4H-SiC (#186), Si_{C}-Ti_{Si} complex, 4H polytype, charge +3, spin 1/2, on the quasi-cubic site of C and the quasi-cubic site of Si, about Cs symmetry, nucleus: Si with 4 C at 1.88 to 1.91 Å, 5.08 Å from the atom with the most spin, mean of 2 alike by r²SCAN on HSE06 geometries (remark: the ground state is unsure; the isotropic part lacks core polarization) => isotropic hyperfine constant a(²⁹Si) -15.1 MHz, anisotropic HF interaction constant b for ²⁹Si (defined by A∥ = a + 2b) -2.56 MHz
heavily doped BAs (F-43m) with 1.56% substitution of As by Se ([Se] = 5.7×10²⁰ cm⁻³), periodic array of neutral dopants, at the undoped r2SCAN lattice, no spin-orbit coupling by LAK on r²SCAN geometries (remark: the same calculation in HSE06 missed its lab check) => electron optical mass (pristine host, rigid-band model, same carrier concentration) 0.335 mₑ, ħω_p (unscreened, undoped host in the RBA, equal electron density) 1.53 eV
HfZrO₄ (hafnium zirconium oxide) (#7), Si_{Hf}-Oᵢ complex, polar orthorhombic phase, Hf and Zr in alternate (001) planes, charge -1, spin 1/2, about C1 symmetry, nucleus: O with 1 O at 1.98 Å, 1 Hf at 2.04 Å and 2 Zr at 2.16 to 2.20 Å, 1.98 Å from the atom with the most spin by DFT-HSE06 (remark: this charge is never the stable one) => p-projected spin magnetization within the atom's PAW sphere 0.401 electrons
RhSi (Pnma), free-standing 1.28 nm thick (001) film, 16 atomic layers, both faces Si-terminated and cut 0.93 Å above the next Rh layer, 300 K, current along [100] by DFT-r2SCAN (remark: not checked against measurements) => ballistic conductance per unit width at E − E_F = -0.2 eV 2.70 G₀/nm, ballistic conductance per unit width at E − E_F = -0.1 eV 2.63 G₀/nm, ballistic conductance per unit width at E − E_F = +0.1 eV 3.35 G₀/nm, ballistic conductance per unit width at E − E_F = +0.2 eV 3.84 G₀/nm